Calculated properties

Task: estimate the HSE06 ΔSCF on r2SCAN geometries result for Y on Al's site next to interstitial H in alpha-Al2O3 (space group R-3c) (charge -1, atom: Y with 1 H at 1.83 Å and 6 O at 2.10 to 2.27 Å, part of the defect) (remark: such values missed their lab check, which had only other elements).
Answer: Y 3d BE shift referenced to the yttrium-on-aluminum defect with charge 0 -1.58 eV

Q: What does r2SCAN ΔSCF give for oxygen-site nitrogen neighboring oxygen-site fluorine in cubic Y2O3 (space group Ia-3, No. 206) (charge 0, atom: Y with 1 N at 2.20 Å, 4 O at 2.20 to 2.38 Å and 1 F at 2.52 Å, 2.2 Å from the defect) (remark: such values missed their lab check, which had only other elements)?
A: The Y 3d core-level shift relative to the same site in the perfect crystal is -0.39 eV, the Y 3d BE shift referenced to the mean over Y sites in the pristine host is -0.41 eV, the initial-state contribution to the Y 3d core-level shift relative to the same site in the perfect crystal is -0.19 eV and the ΔEB(Y 3d) due to final-state effects (vs. the same site in the pristine host) is -0.20 eV.

Task: estimate the HSE06 ΔSCF on r2SCAN geometries result for hafnium-site yttrium neighboring hafnium-site lanthanum in ordered Hf0.5Zr0.5O2 (space group Pc, No. 7) (polar orthorhombic phase, Hf and Zr in alternate (001) planes, charge 0, atom: Y with 8 O at 2.10 to 2.60 Å, part of the defect) (remark: such values missed their lab check, which had only other elements).
Answer: Y 3d BE shift referenced to the yttrium-on-hafnium defect with charge -1 0.26 eV

Q: What does HSE06 ΔSCF on r2SCAN geometries give for lanthanum-site yttrium neighboring lanthanum-site germanium in hexagonal La2O3 (space group P-3m1, No. 164) (charge +1, atom: Y with 6 O at 2.23 to 2.48 Å, part of the defect) (remark: such values missed their lab check, which had only other elements)?
A: The Y 3d BE shift referenced to the yttrium-on-lanthanum defect with charge 0 is 0.13 eV.

Task: estimate the PBEsol ΔSCF on r2SCAN geometries result for Y on Hf's site next to Zr on Hf's site in monoclinic HfO2 (space group P21/c) (charge -1, atom: Y with 7 O at 2.17 to 2.35 Å, part of the defect) (remark: such values missed their lab check, which had only other elements).
Answer: Y 3d BE shift referenced to the yttrium-on-hafnium defect with charge -1 0.03 eV

Q: What does HSE06 ΔSCF on r2SCAN geometries give for aluminum-site zinc neighboring aluminum-site yttrium in AlN (charge -1, atom: Y with 5 N at 2.15 to 2.99 Å, part of the defect) (remark: such values missed their lab check, which had only other elements)?
A: The Y 3d BE shift referenced to the yttrium-on-aluminum defect with charge 0 is -0.61 eV.